Computed values

| crystal | space group | theory | result |
|---|---|---|---|
| orthorhombic SrCaAu | Pnma | DFT-r2SCAN | real part of the dielectric function at 633 nm -11; imaginary part of the dielectric constant at a wavelength of 633 nm 11 |
| tetragonal Rb2PbCoO4 | I-4 | r2SCAN+U | electric field gradient V_zz at O 11.6 ×10²¹ V/m²; quadrupole asymmetry parameter for oxygen 0.20; magnitude of C_Q(O) 7.18 MHz; position of the highest-frequency peak in the oxygen NQR spectrum 2.14 MHz |